First-principles data

BiSiBr₅ (P2₁/m, no. 11)
functional: r²SCAN+D4
magnetic moment per atom: 0.00 μB/atom

BrF₃ (Cmc2₁, no. 36)
functional: r2SCAN
magnetic moment per atom: 0.00 μB/atom

RbSbBr₆ (C2/c, no. 15)
functional: r²SCAN+rVV10
magnetic moment per atom: 0.00 μB/atom

SrSnS₃ (Pnma, no. 62)
functional: HSE06+D3
magnetic moment per atom: 0.00 μB/atom

NaAgIn4Pb (P4/mmm)
functional: r2SCAN
magnetic moment per atom: 0.00 μB/atom

perovskite KCoF₃ (Pm-3m, no. 221)
functional: r²SCAN+U
magnetic moment per atom: 0.00 μB/atom

Ba2H2S (P-3m1)
functional: r2SCAN
magnetic moment per atom: 0.00 μB/atom

ZrH (P4/nmm)
functional: vdW-DF3-opt2
magnetic moment per atom: 0.00 μB/atom

K2LiScH6 (Fm-3m)
functional: HSE06+D3
magnetic moment per atom: 0.00 μB/atom

Fe₃Pd₂Zn (P-3m1, no. 164)
functional: PBE
magnetic moment per atom: 1.45 μB/atom

BeTiO3 (C2/m)
functional: r2SCAN
magnetic moment per atom: 0.00 μB/atom

BaLaAgBr₆ (P-6, no. 174)
functional: r²SCAN+rVV10
magnetic moment per atom: 0.00 μB/atom

LiCr₂SbO₆ (R3, no. 146)
functional: r²SCAN+U
magnetic moment per atom: 0.60 μB/atom

BaPb2F6 (I4/mmm)
functional: HSE06
magnetic moment per atom: 0.00 μB/atom

TaSiAs (P4/nmm, no. 129)
functional: r2SCAN
magnetic moment per atom: 0.00 μB/atom

TlIn₃I₄ (Pm, no. 6)
functional: r²SCAN+rVV10
magnetic moment per atom: 0.00 μB/atom